Y3Fe4Ga4 in I-43m, (001) surface, 10.9 Å film
functional: HSE12
net moment: 1.04 μB per atom

Ba3FeSn2O9 (barium iron tin oxide) in No. 164
functional: HSE06
net moment: 0.27 μB per atom

InNiO3 (indium nickel oxide) in No. 62, (001) surface, 7.6 Å thick film
functional: LDA
net moment: 0.13 μB per atom

Co5Ni in P-62m, (10-10) surface, 11.1 Å film
functional: HSE06
remark: doubtful: the run may have ended in a false, metastable or unconverged electronic or spin state
net moment: 1.76 μB per atom

inverse Heusler Fe2CoGe, (110) surface, 4.0 Å thick film
functional: LDA
net moment: 1.53 μB per atom

Fe2Co3 in R-3m, (0001) surface, 12.1 Å film
functional: PBEsol
net moment: 2.10 μB per atom

intermetallic Pt2NiAg in No. 166, (11-20) surface, 5.5 Å thick film
functional: PBEsol
net moment: 0.35 μB per atom

BaSrTiRuO6 in No. 216
functional: MS-PBEl
net moment: 0.20 μB per atom

SmRuGe (samarium ruthenium germanide) in No. 129
functional: r2SCAN
net moment: 2.00 μB per atom

intermetallic Cr2Rh3Pt4 in No. 12, (001) surface, 7.6 Å thick film
functional: PBEsol
remark: not the ground state
net moment: 0.31 μB per atom

intermetallic Co3Ga2 in No. 123, (110) surface, 4.0 Å thick film
functional: HSE06
remark: doubtful: the cells may be in different spin or electronic states, so their differences needn't come from the stated change
net moment: 1.04 μB per atom

intermetallic IrCo3Ni2 in No. 156
functional: PBEsol
net moment: 1.11 μB per atom

CaVO3 (calcium vanadium oxide), (100) slab, ~8 Å thick, outermost O replaced by Se
functional: HSE06
net moment: 0.20 μB per atom

SrCuCo2F8 (strontium copper cobalt fluoride) in No. 65, (100) surface, 10.2 Å thick film
functional: PBEsol
remark: doubtful: two programs disagree under PBEsol
net moment: 0.58 μB per atom

MgV4S8 (magnesium vanadium sulfide) in No. 216
functional: r2SCAN
net moment: 0.46 μB per atom

Hf2MnB2 (hafnium manganese boride) in No. 127, (101) surface, 5.8 Å thick film
functional: PBEsol
net moment: 0.28 μB per atom

intermetallic MnFe4Ni in No. 38
functional: r2SCAN
net moment: 2.56 μB per atom

VSnO2 (vanadium tin oxide) in No. 166, (11-20) surface, 7.6 Å thick film
functional: HSE06
net moment: 0.38 μB per atom

intermetallic Fe3Ga in No. 139
functional: LDA
net moment: 1.42 μB per atom

KSr2RuO5 in Immm, (010) surface, 6.1 Å film
functional: HSE06
remark: not the ground state
net moment: 0.33 μB per atom

HfVW2O10 (hafnium vanadium tungsten oxide) in No. 8
functional: HSE06
net moment: 0.07 μB per atom

MnGa2O4 in C2/m, (110) surface, 8.6 Å film
functional: r²SCAN+rVV10
remark: not the ground state
net moment: 0.71 μB per atom

ordered MgCo2As1.5P0.5 in No. 38
functional: r2SCAN
net moment: 0.25 μB per atom

CoNiCu3 in I4mm, (110) surface, 3.5 Å film
functional: HSE06
remark: doubtful: the cells may be in different spin or electronic states, so their differences needn't come from the stated change
net moment: 0.58 μB per atom

Y2CrMnO6 (yttrium chromium manganese oxide) in No. 14
functional: HSE06
remark: not the ground state
net moment: 0.70 μB per atom

BaVAs2O8 in No. 12
functional: HSE06
net moment: 0.08 μB per atom

intermetallic Co2NiGa in No. 123
functional: rVV10+SOC
net moment: 0.72 μB per atom

AgCoF4 (silver cobalt fluoride) in No. 65, (010) surface, 14.5 Å thick film
functional: PBEsol+U
remark: not the ground state
net moment: 0.67 μB per atom

intermetallic CrCu8 in No. 139
functional: r²SCAN+rVV10
net moment: 0.47 μB per atom

CoNiAl6 in R3m
functional: BEEF-vdW
net moment: 0.21 μB per atom

intermetallic Fe2CoPt3, (010) slab, approximately 11 Å in thickness, {110}-oriented in the parent tetragonal frame, copper in place of the outermost iron
functional: r2SCAN
net moment: 1.37 μB per atom

VPd in P4/mmm, (110) surface, 7.5 Å film
functional: PBEsol+SOC
net moment: 0.33 μB per atom